crystal	space group	theory	result
HfZrTiN$_{3}$	P2/m, #10	PBEsol	average DOS within approximately ±0.4 eV of the Fermi level 0.341 states/eV per atom
Fe$_{9}$Al$_{2}$Pt	P$\bar{3}$m1, #164	r²SCAN	net magnetic moment μ 2.03 μ_B/atom
Pb4H6Cl10Si4	P-1	HSE06+D3	calculated E$_{g}$ 3.16 eV
CoPd$_{4}$NiSn$_{2}$	Amm2, #38	PBEsol	average DOS within approximately ±0.2 eV of the Fermi level 0.746 states/eV per atom; spin polarization near the Fermi level -43.52 %; maximum site-projected spin moment 1.316 Bohr magnetons